Calculated properties

calcite calcium carbonate (0001) surface (R-3c), terminated by half a layer of Ca over CO3 by r2SCAN meta-GGA => vertical relaxation of surface calcium (negative towards the centre of the slab) -0.24 Å